Calculated properties

r2SCAN+rVV10 shifted to the HSE06 gap gives C10H8Br2CdCl2N2 (#14) a direct absorption onset at α = 1 μm⁻¹ of 4.60 eV, a theoretical onset–gap separation (E_onset − E_gap) of 0.44 eV, a direct absorption onset at α = 10 μm⁻¹ of 5.01 eV, an α at 589 nm (direct transitions only) of 0.00 per μm and a limiting efficiency of a 0.5-micrometre-thick solar cell based on the direct absorption spectrum of 0.0 %. r2SCAN+U shifted to the HSE06 gap predicts that CrVO3 (P1) has a theoretical onset–gap separation (E_onset − E_gap) of 0.01 eV, a direct absorption onset at α = 10 μm⁻¹ of 2.90 eV, an α at 589 nm (direct transitions only) of 0.00 per μm and a limiting efficiency of a 0.5-micrometre-thick solar cell based on the direct absorption spectrum of 17.8 %. r2SCAN gives PdPt6Zn (#123) a mean imaginary part of the interband dielectric function from 800 to 2500 nm of 61. r2SCAN+rVV10 gives BiGaSnSr2 (#59) a Ga quadrupolar coupling magnitude of 43.7 MHz, a max. NQR freq. (Ga) of 22.3 MHz, a Vzz(Sn) of 9.04 ×10²¹ V/m², an EFG asymmetry parameter η at the Sn site of 0.24, a Vzz(Bi) of 54.9 ×10²¹ V/m² and an EFG asymmetry parameter η at the Bi site of 0.43. r2SCAN+U+rVV10 gives Br6K2MnRb (#14) a depth of the opposite-spin VBM below the overall VBM of 0.24 eV and an opposite-spin CBM relative to the overall CBM of 2.93 eV. r2SCAN predicts that AlAu3Cu4 (#123) has an imaginary part of the interband dielectric function at 3 eV of 6.7 and an imaginary part of the interband dielectric function at 5 eV of 5.1. r2SCAN predicts that Ag2NiZn3 (#65) has an average Bader volume of Ni of 13.1 Å³, an average Bader volume of Ag of 17.3 Å³ and an average Bader volume of Zn of 12.5 Å³. r2SCAN gives MgTa3Fe8 (P3m1) a Js of 1.11 T and a spin polarization P at the Fermi energy of 19 %. r2SCAN predicts that CuH4Na2O4 (#33) has a bulk modulus of 41 GPa. r2SCAN+rVV10 predicts that InS (C2/m) has a number of electrons in occupied 5s states per In atom of 1.1, a centroid of the occupied In 5s PDOS (E_VBM = 0) of -5.19 eV, a number of electrons in occupied 5p states per In atom of 1.6, a number of electrons in occupied 3p states per S atom of 4.6 and a centroid of the occupied S 3p PDOS (E_VBM = 0) of -2.76 eV. r2SCAN gives Ag3SnI2F6 (C2/m) an I magnetic moment of 0.08 μB. r2SCAN predicts that Al3C (#166) has a plasma energy of 6.90 eV, a root-mean-square Fermi velocity of 10.1 ×10⁵ m/s, a bulk resistivity × electron mean free path of 11.2 ×10⁻¹⁶ Ω m², an ωp,min of 5.44 eV, a maximum plasma energy ħω_p of 7.53 eV and a resistivity scaling figure of merit ρλ for the best axis of 10.1 ×10⁻¹⁶ Ω m².